distorted cubic TaN(100) without adsorbates, surface Ta atom (bonded to 5 N, and to F of the adsorbate; 0.7 Å below the adsorbate-free surface's top heavy atom; one of 3 alike) beside intact adsorbed SiF4, surface concentration Γ = 0.65 nm⁻²; PBEsol ΔSCF on r2SCAN+rVV10 geometries (remark: its lab check passed, but had no case like this; the thin slab distorts; the surface is metastable, as it has a lower form; partly dissociated, with a bond stretched by over 18%; the slab is probably too thin, so it may be 0.4 eV off); Ta 4f7/2 relative binding energy (substrate line set to zero) -0.03 eV